Calculated properties

Within PET-OMat-S (machine-learned potential), PbCsBr2I (Imma, #74) (C2/m-type ordering) is found to have a VRH shear modulus G of 7.49 GPa, a Hill-averaged Young's modulus of 19.70 GPa, a highest phonon frequency at q = 0 for the cell used in the calculation of 148.1 cm⁻¹ and an energy per atom referenced to the P4/mmm atomic arrangement of 0.598 meV atom⁻¹.
r-boron nitride (R3m, #160) was studied in GFN1-xTB (tight binding), where its VRH shear modulus G equals 78.96 GPa, its Hill-averaged Young's modulus equals 195.9 GPa, its elastic stiffness coefficient c11 equals 838.7 GPa, its elastic stiffness coefficient c12 equals 238.8 GPa and its elastic stiffness coefficient c13 equals 1.21 GPa. When BN (cubic, F-43m) is measured, the shear modulus is 409 GPa (isotropic average). When BN (hexagonal, P63/mmc) is measured, the Young's modulus is 33.9 GPa (ceramic, 296 K, hot-pressed, anisotropic, perpendicular direction).
Within EAM (force field), Al3Cu2Pt (Fmm2, #42) is found to have a VRH shear modulus G of 18.07 GPa, a Hill-averaged Young's modulus of 50.60 GPa, a Poisson's ratio ν_H in the Hill approximation of 0.400, a polycrystalline P-wave velocity of 3.780 km/s, a polycrystalline shear wave velocity of 1.544 km/s and a Debye temperature from elastic constants of 212.3 K.
Ni6SbSe2 (I4mm, #107) was studied in MACE-MPA-0 (machine-learned potential), where its VRH shear modulus G equals 41.28 GPa, its Hill-averaged Young's modulus equals 111.0 GPa, its elastic stiffness coefficient c11 equals 179.9 GPa, its elastic stiffness coefficient c12 equals 82.14 GPa, its elastic stiffness coefficient c13 equals 94.87 GPa and its elastic stiffness coefficient c33 equals 173.0 GPa.
TaScBa2O6 (P4/mmm, #123) was studied in GGA-PBEsol, where its VRH shear modulus G equals 100.5 GPa, its Hill-averaged Young's modulus equals 249.2 GPa, its elastic stiffness coefficient c11 equals 333.2 GPa, its elastic stiffness coefficient c12 equals 89.15 GPa and its elastic stiffness coefficient c13 equals 81.44 GPa.
Within MACE-MPA-0 (machine-learned potential), NaLiVNbS6 (R3) is found to have a VRH shear modulus G of 13.30 GPa, a Hill-averaged Young's modulus of 33.78 GPa, an elastic stiffness coefficient c11 of 61.50 GPa, an elastic stiffness coefficient c12 of 16.98 GPa, an elastic stiffness coefficient c13 of 8.76 GPa and an elastic stiffness coefficient c33 of 37.17 GPa.
Al2CuPt (Cm, #8) was studied in SevenNet-0 (machine-learned potential), where its VRH shear modulus G equals 27.71 GPa, its Hill-averaged Young's modulus equals 77.87 GPa, its Poisson's ratio ν_H in the Hill approximation equals 0.405, its polycrystalline P-wave velocity equals 4.374 km/s, its polycrystalline shear wave velocity equals 1.749 km/s and its Debye temperature from elastic constants equals 242.9 K.
Co2NiCu (Cm) was studied in PET-OMat-S (machine-learned potential), where its VRH shear modulus G equals 75.15 GPa, its Hill-averaged Young's modulus equals 198.6 GPa, its Poisson's ratio ν_H in the Hill approximation equals 0.321, its polycrystalline P-wave velocity equals 5.630 km/s, its polycrystalline shear wave velocity equals 2.889 km/s and its Debye temperature from elastic constants equals 432.2 K.
Nb3TaN4 (Pmm2, #25) was studied in PET-OMAD-S (machine-learned potential), where its VRH shear modulus G equals 188.1 GPa, its Hill-averaged Young's modulus equals 466.4 GPa, its Poisson's ratio ν_H in the Hill approximation equals 0.240, its polycrystalline P-wave velocity equals 7.404 km/s, its polycrystalline shear wave velocity equals 4.331 km/s and its Debye temperature from elastic constants equals 649.3 K.
Within EAM (force field), NiCo2Fe (P4/mmm, #123) is found to have a VRH shear modulus G of 57.13 GPa, a Hill-averaged Young's modulus of 153.3 GPa, an elastic stiffness coefficient c11 of 192.0 GPa, an elastic stiffness coefficient c12 of 144.8 GPa, an elastic stiffness coefficient c13 of 146.7 GPa and an elastic stiffness coefficient c33 of 190.0 GPa.
Within SevenNet-0+D3(BJ) (machine-learned potential), In2SeS (P-6m2, #187) is found to have a VRH shear modulus G of 14.80 GPa, a Hill-averaged Young's modulus of 39.30 GPa, an elastic stiffness coefficient c11 of 73.33 GPa, an elastic stiffness coefficient c12 of 34.72 GPa, an elastic stiffness coefficient c13 of 17.94 GPa and an elastic stiffness coefficient c33 of 59.61 GPa.
Within MACE-MPA-0 (machine-learned potential), SiGe (P63mc) (on the lattice of SiSn) is found to have a VRH shear modulus G of 28.27 GPa, a Hill-averaged Young's modulus of 62.21 GPa, an elastic stiffness coefficient c11 of 61.40 GPa, an elastic stiffness coefficient c12 of 7.70 GPa, an elastic stiffness coefficient c13 of 4.41 GPa and an elastic stiffness coefficient c33 of 78.55 GPa.
Within AM05, MgSrTe2 (P4/mmm, #123) is found to have a VRH shear modulus G of 22.97 GPa, a Hill-averaged Young's modulus of 57.40 GPa, an elastic stiffness coefficient c11 of 68.35 GPa, an elastic stiffness coefficient c12 of 31.31 GPa, an elastic stiffness coefficient c13 of 14.87 GPa and an elastic stiffness coefficient c33 of 85.07 GPa.
Within SevenNet-0 (machine-learned potential), CuRb3O2 (R-3c, #167) is found to have a VRH shear modulus G of 5.10 GPa, a Hill-averaged Young's modulus of 14.25 GPa, an elastic stiffness coefficient c11 of 31.10 GPa, an elastic stiffness coefficient c12 of 15.23 GPa, an elastic stiffness coefficient c13 of 18.35 GPa and an elastic stiffness coefficient c33 of 50.35 GPa.
SnSiO4 (F-43m, #216) was studied in GGA-PBE, where its VRH shear modulus G equals 22.55 GPa, its Hill-averaged Young's modulus equals 62.73 GPa, its elastic stiffness coefficient c11 equals 110.6 GPa, its elastic stiffness coefficient c12 equals 88.58 GPa and its elastic stiffness coefficient c44 equals 36.30 GPa.
GaAl3Sb4 (Amm2) was studied in PET-OMat-S (machine-learned potential), where its VRH shear modulus G equals 28.64 GPa, its Hill-averaged Young's modulus equals 71.81 GPa, its Poisson's ratio ν_H in the Hill approximation equals 0.254, its empirically predicted hardness H_V equals 4.325 GPa, its polycrystalline P-wave velocity equals 4.448 km/s and its polycrystalline shear wave velocity equals 2.556 km/s.
NbTaZr2N4 (Pmm2, #25) was studied in SevenNet-0 (machine-learned potential), where its VRH shear modulus G equals 105.3 GPa, its Hill-averaged Young's modulus equals 283.2 GPa, its Poisson's ratio ν_H in the Hill approximation equals 0.344, its polycrystalline P-wave velocity equals 6.931 km/s, its polycrystalline shear wave velocity equals 3.378 km/s and its Debye temperature from elastic constants equals 500.3 K.
Within rVV10, Co3IrSi4 (R3, #146) is found to have a VRH shear modulus G of 91.71 GPa, a Hill-averaged Young's modulus of 241.0 GPa, an elastic stiffness coefficient c11 of 332.4 GPa, an elastic stiffness coefficient c12 of 151.9 GPa, an elastic stiffness coefficient c13 of 150.5 GPa and an elastic stiffness coefficient c33 of 372.7 GPa.
In4As3P (P-43m) was studied in DFT-LDA, where its VRH shear modulus G equals 28.85 GPa, its Hill-averaged Young's modulus equals 74.96 GPa, its elastic stiffness coefficient c11 equals 87.26 GPa, its elastic stiffness coefficient c12 equals 49.57 GPa, its elastic stiffness coefficient c44 equals 38.39 GPa and its Poisson's ratio ν_H in the Hill approximation equals 0.299.
Within MACE-MPA-0 (machine-learned potential), VCoGe (P63/mmc) is found to have a VRH shear modulus G of 55.24 GPa, a Hill-averaged Young's modulus of 150.8 GPa, an elastic stiffness coefficient c11 of 331.6 GPa, an elastic stiffness coefficient c12 of 210.9 GPa, an elastic stiffness coefficient c13 of 112.3 GPa and an elastic stiffness coefficient c33 of 219.5 GPa.
PdPtCo (P3m1, #156) was studied in EAM (force field), where its VRH shear modulus G equals 70.16 GPa, its Hill-averaged Young's modulus equals 191.7 GPa, its elastic stiffness coefficient c11 equals 356.3 GPa, its elastic stiffness coefficient c12 equals 198.7 GPa, its elastic stiffness coefficient c13 equals 171.5 GPa and its elastic stiffness coefficient c33 equals 356.9 GPa.
Within SevenNet-0 (machine-learned potential), CdBe4S5 (I-4m2, #119) is found to have a VRH shear modulus G of 31.61 GPa, a Hill-averaged Young's modulus of 83.80 GPa, an elastic stiffness coefficient c11 of 139.3 GPa, an elastic stiffness coefficient c12 of 36.21 GPa, an elastic stiffness coefficient c13 of 62.38 GPa and an elastic stiffness coefficient c33 of 119.8 GPa.
Ta2LiKO6 (R3, #146) was studied in SevenNet-l3i5 (machine-learned potential), where its VRH shear modulus G equals 24.37 GPa, its Hill-averaged Young's modulus equals 63.42 GPa, its elastic stiffness coefficient c11 equals 181.7 GPa, its elastic stiffness coefficient c12 equals 90.71 GPa, its elastic stiffness coefficient c13 equals 14.09 GPa and its elastic stiffness coefficient c33 equals 39.63 GPa.
Within PET-MAD-S 1.6 (machine-learned potential), In2NP (P-4m2, #115) is found to have a VRH shear modulus G of 36.17 GPa, a Hill-averaged Young's modulus of 95.86 GPa, an elastic stiffness coefficient c11 of 159.4 GPa, an elastic stiffness coefficient c12 of 43.29 GPa, an elastic stiffness coefficient c13 of 75.48 GPa and an elastic stiffness coefficient c33 of 116.9 GPa.